Computed values

F at the Σ9 (114)[1-10] symmetric tilt grain boundary in bcc W, interstitial dopant, areal concentration 1.17×10¹⁸ m⁻² by LAK + Landauer transport (remark: the same calculation in r2SCAN missed its lab check on pure metals' clean boundaries; may not be converged) -> solute-induced increase in specific grain boundary resistance 0.12 fΩ m², specific resistance 1.67 fΩ m², mean electron reflection probability 56.1 %, Landauer conductance divided by cross-sectional area 0.3365 ×10¹⁵ S/m²
Mn solute at the Σ9 (114)[1-10] STGB in fcc Ir, substituted for Ir, areal solute concentration 3.19 atoms/nm² by PBEsol + Landauer transport (remark: the same calculation in r2SCAN missed its lab check on pure metals' clean boundaries; a lower structure may exist; what a magnetic solute adds depends strongly on the functional; may not be converged) -> solute-induced increase in specific grain boundary resistance 0.082 fΩ m², specific resistance 0.625 fΩ m², mean electron reflection probability 56.3 %, Landauer conductance divided by cross-sectional area 0.9013 ×10¹⁵ S/m²
F solute at the Σ9 (114)[1-10] STGB in fcc Cu, substituted for Cu, areal solute concentration 3.69 atoms/nm² by LAK + Landauer transport (remark: the same calculation in r2SCAN missed its lab check on pure metals' clean boundaries; a lower structure may exist; the solute changed the boundary's structure; may not be converged) -> solute-induced increase in specific grain boundary resistance 0.286 fΩ m², specific resistance 0.408 fΩ m², mean electron reflection probability 31.5 %, Landauer conductance divided by cross-sectional area 0.7736 ×10¹⁵ S/m²